Simulation summary

TiN(111) capped by 1 ML O in the next-layer N positions, with one in three O bearing H, reaction O-H* + Ru(acac)2(CO)2 → O-Ru(acac)(CO)2* + Hacac (Ru(acac)2(CO)2 = bis(acetylacetonato)dicarbonylruthenium), surface cell area 1.62 nm², p = 10 Pa by transition-state theory on optB88-vdW//r2SCAN+rVV10 (remark: r2SCAN+rVV10 missed its lab check on sticking probabilities; from a constrained structure, not a true saddle; its electronic state is in doubt; with estimated vibrations) -> Arrhenius Ea of the reaction from the adsorbed state at 250 °C 0.84 eV, base-10 logarithm of the unimolecular rate constant from the adsorbed state in s⁻¹ at 250 °C 3.0, lg of the reactive collision probability at the surface at 250 °C -7.4
a-HfO2 (6.7 OH/nm²), reaction O-H* + HfCp(OMe)3 → O-Hf(C5H5)(OMe)2* + MeOH (HfCp(OMe)3 = (cyclopentadienyl)trimethoxohafnium) at a full inhibitor layer of butanethiol (bound by BuSH + OH* → C4H9S* + H2O; 3.3 per nm²), surface cell area 1.19 nm², p = 10 Pa by transition-state theory on rev-vdW-DF2//r2SCAN+rVV10 (remark: not checked against measurements; a surface atom is drawn up, over an unknown barrier; an unconfirmed saddle; one patch of a glass that a learned potential made; with estimated vibrations) -> base-10 logarithm of the per-site net rate in s⁻¹ at 150 °C, assuming no competing reactions -12.4, base-10 logarithm of the per-site net rate in s⁻¹ at 250 °C, assuming no competing reactions -11.2, base-10 logarithm of the per-site net rate in s⁻¹ at 350 °C, assuming no competing reactions -10.5
clean W(110), MoCl5 adsorbed on a full inhibitor layer of phenylphosphonic acid (bound by PhPO3H2 → PC6H6O3* + ½ H2; 2.0 per nm²), surface cell area 1.48 nm² by optB88-vdW//r2SCAN+rVV10 (remark: not checked against measurements; the adsorbed precursor is ionized, so this holds only at about one per cell) -> energy change on adsorption of the intact molecule (negative if bound) -2.49 eV
clean Cu(111), HfCl4 adsorbed on a full inhibitor layer of pinacolborane (bound by HBpin → BC6H12O2* + ½ H2; 2.7 per nm²), surface cell area 1.48 nm² by r2SCAN+rVV10 (remark: not checked against measurements) -> energy change on adsorption of the intact molecule (negative if bound) -0.35 eV
a-SiO2 (4.1 OH/nm²), dicarbonyl(methylcyclopentadienyl)(nitrosyl)molybdenum adsorbed on a full inhibitor layer of bis(dimethylamino)dimethylsilane (bound by SiMe2(NMe2)2 + H* → SiC4H12N* + C2H7N; 2.1 per nm²), surface cell area 1.45 nm² by transition-state theory on r2SCAN+rVV10 (remark: not checked against measurements; one patch of a glass that a learned potential made; the slab has a lower form; with estimated vibrations) -> Arrhenius activation energy for molecular desorption (250 °C) 0.65 eV, log₁₀ of the Arrhenius prefactor for desorption of the intact molecule, in s⁻¹, at 250 °C 17.9, lg(k_des/s⁻¹), molecular desorption, T = 150 °C 10.1, lg(k_des/s⁻¹), molecular desorption, T = 250 °C 11.6, lg(k_des/s⁻¹), molecular desorption, T = 350 °C 12.6
clean Ru(0001), bis(ethylcyclopentadienyl)ruthenium adsorbed on a full inhibitor layer of 1-hexene (bound by BuCHCH2 → C6H11* + ½ H2; 4.4 per nm²), less one molecule per cell,, surface cell area 1.57 nm² by transition-state theory on optB88-vdW//r2SCAN+rVV10 (remark: not checked against measurements; with estimated vibrations) -> Arrhenius activation energy for molecular desorption (250 °C) 1.17 eV, lg(k_des/s⁻¹), molecular desorption, T = 150 °C 4.3, lg(k_des/s⁻¹), molecular desorption, T = 250 °C 7.0, lg(k_des/s⁻¹), molecular desorption, T = 350 °C 8.8